formula  symmetry  case  method  remark  ²⁷Al Fermi contact coupling A_iso [MHz]  b(²⁷Al) = (A∥ − A_iso)/2 [MHz]
α-aluminum oxide  R-3c  Al-site Os (Os_{Al}), charge 0, spin 1/2, about C3 symmetry, nucleus: Al with 6 O at 1.85 to 1.99 Å, 3.55 Å from the atom with the most spin, mean of 3 alike  PBEsol on HSE06 geometries  the isotropic part lacks core polarization  4.16  0.75
w-aluminum nitride  -  complex of Al-site Sc and Al-site Ti (Sc_{Al}–Ti_{Al}), charge -1, spin 1, about Cs symmetry, nucleus: Al with 4 N at 1.81 to 1.91 Å, 3.18 Å from the atom with the most spin, mean of 2 alike  r2SCAN on HSE06 geometries  the isotropic part lacks core polarization  10.7  0.74